Calculations on the reaction Zn-O + H2O → Zn-OH + H-O of one molecule with one Zn-O bond in glassy Zn₂SiO₄ (at one 1.88 Å bond picked for a low transition state, with the attacked Zn bonded to 5 O, and the leaving O to 1 Si and 1 Zn at an angle of 145° to the bond) with r2SCAN+rVV10 (remark: this method missed its lab check on reaction energies; a learned potential made the glass; other bonds change too; the search is unsure in glasses with a metal; the molecule falls apart with no barrier; includes a lasting rearrangement of the glass; includes a settling of the glass itself) yield a net reaction energy E_rxn (reference: molecule in vacuum and empty glass matrix, negative values favorable) of -1.33 eV. With HSE06-D3(BJ)//r2SCAN+rVV10, we obtain for the reaction Hf(NEtMe)4 → HfC12H32N4(H)* (in which the surface's O-H bond parts, with what it took from the surface in brackets; Hf(NEtMe)4 = tetrakis(ethylmethylamido)hafnium) at a full inhibitor layer of aniline (bound by aniline + OH* → C6H6N* + H2O; 4.2 per nm²) on OH-terminated amorphous HfO₂ (6.7 OH nm⁻²) (1.19 nm² cell) (remark: not checked against measurements; a product has no bond to the surface, and might desorb; a surface atom is drawn up, over an unknown barrier; one patch of a glass that a learned potential made) an energy change of reaction from isolated reactants to adsorbed products of 0.91 eV. Calculations on the reaction O-H* + acetone → O-(acetone·H)* on methylated amorphous SiO₂ as a model for SiOCH, with 2.8 Si–CH₃ nm⁻² and 1.4 OH nm⁻² (1.45 nm² cell) with ωB97M-V//r2SCAN+rVV10 (remark: not checked against measurements; one patch of a glass that a learned potential made; the slab may have a lower form) yield an energy change of reaction from isolated reactants to adsorbed products of -0.50 eV. Calculations on BHF₂* → BHF* + F* on Mo(110) with r2SCAN+rVV10//rev-vdW-DF2 (remark: not checked against measurements) yield an energy of reaction with all species adsorbed separately of -0.30 eV.